DFT results

Crystal & Symmetry & Case & Method & Remark & Maximum zone-center phonon frequency (no LO-TO splitting) [cm^-1] \\
\hline
Ge1 Si2 & Imma, orthorhombic & -0.5% uniaxial strain along [010] & DFT-PBEsol & without LO-TO splitting & 497 \\
Ag2 Ge1 Se1 Te1 & P21/m, monoclinic & - & SevenNet-0 (machine-learned potential) & without LO-TO splitting & 215 \\
γ-TiCu & - & -3% biaxial strain in the (110) plane & SevenNet-l3i5 (machine-learned potential) & without LO-TO splitting & 292 \\
B2 C1 O1 & I-42d, tetragonal & at 5 GPa & DFT-PBEsol & without LO-TO splitting & 1228 \\